DFT results

Within r2SCAN, Y₂Ni₂Ir (No. 15) is found to have an average interband ε₂ between 800 and 2500 nm of 42.

Within r2SCAN, MgNiGa₂ (No. 63) is found to have an average interband ε₂ between 800 and 2500 nm of 32.